Computed values

Q: What does HISS give for Cs replacing K in potassium lithium nickel fluoride (K2LiNiF6) (Fm-3m) (1 out of 6)?
A: The net magnetic moment of the simulation cell (spin only) is 3 Bohr magnetons and the maximum local spin moment is 0.862 Bohr magnetons.

Task: estimate the mBEEF result for Co replacing Si in Cu2SiS3 (Cmc21) (dopant: Co, 25%) (remark: doubtful: the moment doesn't fit the electron count, so bands are partly filled on this k-mesh).
Answer: net magnetic moment of the simulation cell (spin only) 1.691 Bohr magnetons and maximum local spin moment 2.029 Bohr magnetons

Task: estimate the r²SCAN result for Pd replacing Co in rubidium rhodium cobalt sulfide (Rb2RhCo2S4) (Fmmm) (1 out of 8).
Answer: net magnetic moment of the simulation cell (spin only) 11 Bohr magnetons and maximum local spin moment 1.231 Bohr magnetons

Task: estimate the rVV10 result for P substituting for O (site 3 of 6) in VO3 (C2/m) (8.33% P).
Answer: net magnetic moment of the simulation cell (spin only) 3 Bohr magnetons and maximum local spin moment 0.953 Bohr magnetons

Task: estimate the SCAN result for a neutral Ga vacancy (site 3 of 3) in Ga3BN3P (P3m1) (32-atom cell) (remark: doubtful: the moment doesn't fit the electron count, so bands are partly filled on this k-mesh).
Answer: net magnetic moment of the simulation cell (spin only) 2 Bohr magnetons and maximum local spin moment 0.463 Bohr magnetons

Q: What does TM give for a neutral In vacancy (site 1 of 2) in indium gallium aluminum phosphide (In2Ga2Al3P7) (R3m) (simulation box of 42 atoms) (remark: doubtful: the moment doesn't fit the electron count, so bands are partly filled on this k-mesh)?
A: The net magnetic moment of the simulation cell (spin only) is 1.222 Bohr magnetons and the maximum local spin moment is 0.313 Bohr magnetons.

Task: estimate the GGA-PBEsol result for a neutral I vacancy in LiNi2IO6 (R3) (40-atom cell) (remark: doubtful: the run may have ended in a false, metastable or unconverged electronic or spin state).
Answer: net magnetic moment of the simulation cell (spin only) 3 Bohr magnetons

Task: estimate the GGA-PBEsol result for Pb replacing In in wurtzite indium monoarsenide (1 out of 24) (remark: doubtful).
Answer: net magnetic moment of the simulation cell (spin only) 0.242 Bohr magnetons and maximum local spin moment 0.024 Bohr magnetons